Simulation summary

* monoclinic zirconium dioxide, vacancy-carbon pair (V_O–C_O): hybrid DFT (HSE06) (remark: C_O–v_O(+8) is lower with its parts further apart; the host may rearrange around C_O–v_O(+8); C_O–v_O(+8) may not be converged; C_O(+6) may not be converged) pair binding energy for Fermi level at the host's own trapped hole's level (energy cost of separating the pair) -2.09 eV
* monoclinic hafnia (P2₁/c), silicon-calcium pair (Si_Hf–Ca_Hf): DFT (r2SCAN) pair binding energy for (Ca_Hf–Si_Hf)²⁻ from Ca_Hf²⁻ + Si_Hf⁰ (energy cost of separating the pair) 0.69 eV
* ordered Hf₀.₅Zr₀.₅O₂ (Pc), yttrium-lanthanum pair (Y_Hf–La_Hf), an ordered alloy: hybrid DFT (HSE06) (remark: the host may rearrange around La_Hf–Y_Hf(+2); the host may rearrange around La_Hf(+2); the host may rearrange around Y_Hf(+1)) pair binding energy for Fermi level at the host's own trapped hole's level (energy cost of separating the pair) 0.78 eV
* tetragonal rutile tin dioxide, nitrogen-aluminum pair (N_O–Al_Sn): PBE0 (remark: N_O(+4) may not be converged; the host may rearrange around N_O(+4)) pair binding energy for (Al_Sn–N_O)⁴⁺ from Al_Sn⁰ + N_O⁴⁺ (energy cost of separating the pair) 4.49 eV